Relaxed structures from a DFT study of F on Te's site in Mg3CdTe4 (P-43m)

They can include metastable forms and reference structures, such as a clean host or a free molecule. Learned potentials proposed many of the starting structures, and made any amorphous part.

A periodic cell (Cd6FMg18Te23, charge -1), relaxed in HSE06:
48
Lattice="6.4584 -6.4584 6.4584 6.4584 -6.4584 -6.4584 6.4584 12.9167 0" pbc="T T T"
Cd 6.481 -5.593 -5.634
Te 11.23 4.9 -4.889
F 9.595 -4.889 -4.842
Te 8.098 1.571 -4.848
Mg 6.355 -3.577 -3.588
Mg 9.815 -6.244 -3.534
Mg 12.831 3.32 -3.295
Mg 9.609 6.455 -3.279
Mg 9.68 -0.08 -3.239
Te 8.08 -7.867 -1.872
Te 8.05 -1.903 -1.865
Te 4.863 1.526 -1.675
Te 11.255 1.632 -1.666
Te 11.149 8.126 -1.655
Te 11.363 -4.902 -1.629
Te 14.532 -1.619 -1.642
Te 17.686 1.631 -1.583
Te 8.046 4.79 -1.646
Te 1.432 -1.372 -1.401
Mg 9.577 -9.57 -0.178
Mg 9.679 -3.314 -0.066
Cd 6.508 -0.213 -0.149
Cd 12.856 6.504 -0.087
Mg 9.561 9.787 -0.062
Cd 12.94 -6.61 0.019
Mg 16.14 -3.217 0
Cd 12.903 0.044 0.014
Mg 9.652 3.185 0.018
Cd 6.437 6.471 -0.025
Mg 3.353 2.876 0.248
Te 11.162 -8.114 1.609
Te 8.064 -4.854 1.611
Te 4.872 -1.715 1.601
Te 11.254 -1.674 1.59
Te 8.078 1.476 1.601
Te 14.491 1.759 1.619
Te 4.867 4.785 1.631
Te 11.259 4.843 1.601
Te 8.039 8.123 1.62
Mg 12.9 -3.282 3.189
Mg 6.504 3.174 3.217
Mg 9.678 6.505 3.219
Mg 9.575 -6.537 3.284
Mg 6.438 -3.307 3.294
Mg 9.653 -0.134 3.302
Mg 12.932 3.385 3.337
Te 11.251 1.629 4.787
Te 8.184 -1.882 4.995

A periodic cell (Cd6FMg18Te23, net moment 1 μB), relaxed in HSE06:
48
Lattice="6.4584 -6.4584 6.4584 6.4584 -6.4584 -6.4584 6.4584 12.9167 0" pbc="T T T"
F 9.23 -4.854 -4.839
Te 11.291 -1.7 -4.793
Te 8.08 1.619 -4.843
Te 11.25 4.854 -4.721
Mg 9.748 -6.177 -3.561
Mg 9.718 0.017 -3.281
Mg 9.578 6.502 -3.278
Mg 6.465 3.214 -3.215
Mg 12.916 3.268 -3.202
Mg 5.945 -2.787 -2.821
Te 8.167 -7.883 -1.856
Te 11.33 -4.858 -1.669
Te 8.161 -1.685 -1.678
Te 11.246 -11.15 -1.643
Te 1.788 -1.632 -1.64
Te 14.583 -1.613 -1.614
Te 4.866 1.583 -1.612
Te 11.278 1.63 -1.636
Te 8.084 4.813 -1.621
Te 11.204 8.046 -1.593
Cd 6.507 -6.494 -0.057
Cd 13.012 -6.507 -0.076
Mg 16.027 3.322 -0.11
Mg 9.742 -3.297 -0.003
Mg 16.189 -3.204 0.041
Cd 6.557 -0.023 -0.006
Cd 12.903 -0.014 -0.009
Mg 9.696 3.215 0.017
Cd 6.416 6.414 -0.004
Mg 9.652 9.652 0.085
Mg 3.293 2.881 0.294
Te 11.22 -8.023 1.531
Te 8.054 -4.792 1.607
Te 11.285 -1.668 1.635
Te 4.868 -1.617 1.606
Te 14.483 1.717 1.585
Te 11.303 4.854 1.592
Te 8.148 1.57 1.691
Te 8.024 8.062 1.658
Mg 9.671 -6.389 3.186
Mg 9.727 6.503 3.237
Mg 6.478 -3.182 3.263
Mg 9.695 -0.124 3.329
Mg 6.527 3.234 3.261
Mg 12.905 3.298 3.298
Te 11.269 1.6 4.837
Te 8.217 -1.859 5.005
Cd 11.998 5.539 5.512

A periodic cell (Cd6FMg18Te23, charge +1), relaxed in DD-RSH-CAM with forces of up to 0.23 eV/Å left:
48
Lattice="6.4584 -6.4584 6.4584 6.4584 -6.4584 -6.4584 6.4584 12.9167 0" pbc="T T T"
F 9.218 -4.848 -4.828
Te 11.319 -1.7 -4.795
Te 8.061 1.586 -4.805
Te 11.205 4.814 -4.783
Mg 9.771 -6.149 -3.55
Mg 9.748 0.007 -3.276
Mg 9.578 6.514 -3.276
Mg 6.449 3.198 -3.197
Mg 12.937 3.276 -3.209
Mg 6.036 -2.817 -2.857
Te 8.156 -7.866 -1.863
Te 11.2 -11.193 -1.699
Te 11.35 -4.852 -1.665
Te 8.197 -1.695 -1.677
Te 11.29 1.658 -1.651
Te 14.611 -1.624 -1.627
Te 4.845 1.555 -1.599
Te 8.112 4.798 -1.641
Te 11.193 8.08 -1.617
Cd 12.992 -6.528 -0.062
Mg 16.023 3.348 -0.109
Cd 6.487 -6.47 -0.049
Mg 9.766 -3.3 0.007
Mg 16.098 -3.291 0.026
Cd 6.568 -0.048 -0.012
Cd 12.891 -0.029 -0.034
Mg 9.688 3.194 0.029
Cd 6.421 6.401 -0.043
Mg 9.637 9.678 0.075
Mg 3.317 2.877 0.322
Te 14.515 1.694 1.546
Te 11.196 -8.043 1.571
Te 8.055 -4.788 1.608
Te 11.296 -1.669 1.649
Te 4.846 -1.623 1.611
Te 11.289 4.849 1.613
Te 8.004 8.091 1.619
Te 8.153 1.552 1.693
Mg 9.639 -6.384 3.202
Mg 6.5 -3.173 3.248
Mg 6.546 3.221 3.249
Mg 12.877 3.199 3.196
Mg 9.642 6.485 3.157
Mg 9.682 -0.141 3.332
Te 11.254 1.619 4.824
Te 14.557 4.81 4.797
Te 8.211 -1.881 5.023
Cd 12.452 6.092 6.043

A periodic cell (Cd6FMg18Te23, net moment 1 μB), relaxed in DD-RSH-CAM with forces of up to 0.14 eV/Å left:
48
Lattice="6.4584 -6.4584 6.4584 6.4584 -6.4584 -6.4584 6.4584 12.9167 0" pbc="T T T"
Cd 6.313 -6.101 -6.149
F 9.35 -4.853 -4.835
Te 8.098 1.59 -4.826
Te 11.192 4.853 -4.8
Mg 9.802 -6.177 -3.566
Mg 6.242 -3.385 -3.409
Mg 9.703 -0.068 -3.257
Mg 9.559 6.479 -3.252
Mg 12.884 3.289 -3.247
Te 8.104 -7.843 -1.886
Te 8.086 -1.878 -1.851
Te 11.362 -4.872 -1.662
Te 11.266 1.627 -1.663
Te 14.563 -1.619 -1.631
Te 4.861 1.54 -1.634
Te 17.657 1.716 -1.648
Te 8.058 4.779 -1.632
Te 11.151 8.098 -1.64
Te 1.49 -1.437 -1.455
Mg 9.547 -9.538 -0.152
Cd 6.433 -6.43 -0.059
Mg 9.706 -3.31 -0.057
Cd 6.552 -0.176 -0.132
Cd 12.969 -6.554 -0.021
Mg 16.13 -3.243 -0.006
Mg 3.147 -3.147 -0.002
Cd 12.899 0.019 0.016
Mg 9.674 3.181 0.018
Cd 6.441 6.447 -0.006
Mg 3.356 2.865 0.295
Te 11.171 -8.079 1.579
Te 8.075 -4.827 1.623
Te 4.871 -1.656 1.607
Te 11.26 -1.686 1.611
Te 8.123 1.485 1.625
Te 14.495 1.762 1.612
Te 11.265 4.844 1.611
Te 8.055 8.121 1.631
Te 4.878 4.759 1.656
Mg 12.898 -3.277 3.216
Mg 6.548 3.18 3.222
Mg 9.669 6.482 3.208
Mg 9.613 -6.477 3.274
Mg 6.485 -3.226 3.272
Mg 9.678 -0.141 3.316
Mg 12.892 3.336 3.31
Te 11.259 1.621 4.811
Te 8.21 -1.881 5.022

A periodic cell (Cd6FMg18Te23, charge -1), relaxed in DD-RSH-CAM with forces of up to 0.35 eV/Å left:
48
Lattice="6.4584 -6.4584 6.4584 6.4584 -6.4584 -6.4584 6.4584 12.9167 0" pbc="T T T"
Cd 6.485 -5.602 -5.643
Te 11.225 4.896 -4.883
F 9.6 -4.889 -4.845
Te 8.101 1.576 -4.845
Mg 6.355 -3.573 -3.584
Mg 9.814 -6.239 -3.54
Mg 12.833 3.32 -3.294
Mg 9.608 6.455 -3.278
Mg 9.681 -0.08 -3.241
Te 8.086 -7.87 -1.879
Te 8.058 -1.901 -1.865
Te 4.859 1.531 -1.675
Te 11.251 1.636 -1.67
Te 8.05 4.784 -1.65
Te 11.142 8.13 -1.659
Te 11.358 -4.897 -1.635
Te 14.536 -1.625 -1.647
Te 17.682 1.636 -1.588
Te 1.439 -1.38 -1.409
Mg 9.576 -9.569 -0.176
Mg 9.679 -3.315 -0.065
Cd 6.508 -0.211 -0.147
Cd 12.855 6.504 -0.09
Mg 9.562 9.786 -0.057
Cd 12.938 -6.608 0.018
Mg 16.141 -3.217 -0.001
Cd 12.903 0.043 0.014
Mg 9.653 3.185 0.018
Cd 6.437 6.469 -0.024
Mg 3.353 2.871 0.253
Te 11.156 -8.115 1.613
Te 8.066 -4.85 1.616
Te 4.867 -1.715 1.606
Te 11.25 -1.679 1.595
Te 8.083 1.481 1.606
Te 14.495 1.762 1.623
Te 4.862 4.779 1.635
Te 11.255 4.84 1.605
Te 8.042 8.125 1.626
Mg 12.898 -3.283 3.19
Mg 6.504 3.174 3.217
Mg 9.677 6.504 3.22
Mg 9.577 -6.533 3.284
Mg 6.439 -3.304 3.294
Mg 9.653 -0.135 3.302
Mg 12.929 3.382 3.337
Te 11.246 1.631 4.784
Te 8.19 -1.886 4.993

A periodic cell (Cd6FMg18Te23, net moment 1 μB), relaxed in DD-RSH-CAM with forces of up to 0.27 eV/Å left:
48
Lattice="6.4584 -6.4584 6.4584 6.4584 -6.4584 -6.4584 6.4584 12.9167 0" pbc="T T T"
F 9.239 -4.854 -4.841
Te 11.285 -1.706 -4.789
Te 8.082 1.622 -4.838
Te 11.246 4.849 -4.717
Mg 9.749 -6.174 -3.567
Mg 9.718 0.015 -3.28
Mg 9.579 6.502 -3.277
Mg 6.463 3.213 -3.214
Mg 12.917 3.27 -3.202
Mg 5.947 -2.79 -2.824
Te 8.173 -7.886 -1.863
Te 11.241 -11.146 -1.65
Te 11.325 -4.852 -1.675
Te 8.161 -1.689 -1.683
Te 1.792 -1.637 -1.646
Te 14.587 -1.618 -1.618
Te 4.862 1.586 -1.614
Te 11.273 1.634 -1.641
Te 8.088 4.808 -1.626
Te 11.198 8.052 -1.596
Cd 6.507 -6.493 -0.06
Cd 13.009 -6.507 -0.076
Mg 16.029 3.323 -0.11
Mg 9.74 -3.296 -0.004
Mg 16.188 -3.206 0.042
Cd 6.558 -0.021 -0.005
Cd 12.902 -0.015 -0.009
Mg 9.697 3.215 0.017
Cd 6.416 6.412 -0.003
Mg 9.651 9.655 0.087
Mg 3.293 2.875 0.298
Te 11.215 -8.024 1.538
Te 8.057 -4.788 1.612
Te 11.28 -1.673 1.64
Te 4.864 -1.619 1.61
Te 14.49 1.721 1.589
Te 11.3 4.85 1.596
Te 8.153 1.575 1.696
Te 8.027 8.068 1.662
Mg 9.669 -6.387 3.188
Mg 9.726 6.503 3.236
Mg 6.479 -3.181 3.263
Mg 9.695 -0.125 3.329
Mg 6.526 3.235 3.26
Mg 12.904 3.296 3.296
Te 11.265 1.602 4.834
Te 8.223 -1.863 5.003
Cd 12.004 5.545 5.517
